Computed values

| crystal | space group | method | result |
|---|---|---|---|
| PrRu2P2 | I4/mmm | r2SCAN | percent change of axes for 1 percent of volume (a) 0.11; percent change of axes for 1 percent of volume (c) 0.78 |
| Sr₂Ti₂As₂OF₂ | I4/mmm | r2SCAN | percent change of axes for 1 percent of volume (a) 0.20; percent change of axes for 1 percent of volume (c) 0.60 |
| Ba₃MnNb₂O₉ | P-3m1 | r2SCAN+U | percent change of axes for 1 percent of volume (a) 0.33; percent change of axes for 1 percent of volume (c) 0.33 |
| Ba₅V₅O₁₄ | C2/m | r2SCAN+U | percent change of axes for 1 percent of volume (a) 0.36; percent change of axes for 1 percent of volume (b) 0.35; percent change of axes for 1 percent of volume (c) 0.29 |